Crystal	Symmetry	Case	Method	Remark	Result
LaBiAl₂O₆	Imm2	-	hybrid DFT (HSE06)	-	computed Eg (direct) 5.01 eV; D_calc 7.56 g/cm³; energy above the convex hull of competing phases 45 meV/atom
MgBe₃Te₄	Pmn2₁	carriers: holes	hybrid DFT (HSE06)	-	mh* in the lightest direction (HSE06) 0.34 m_e; largest principal hole effective mass (HSE06) 0.95 m_e; assured hole density-of-states effective mass (HSE06) 0.46 m_e; p-type Fermi surface complexity factor calculated with the HSE06 hybrid functional 0.9; assured hole Fermi surface complexity factor (HSE06) 0.9; minimum same-k energy spacing between the topmost valence band and the next near the valence band maximum in HSE06 0.08 eV
Ag₂BiIClF₃(101) surface	P1̄	-	DFT (r2SCAN)	perhaps lowered by a distortion	surface energy per unit area 0.14 J m-2
B₄AsP₃	Pmn2₁	-	DFT (r2SCAN)	-	incompressibility 163 GPa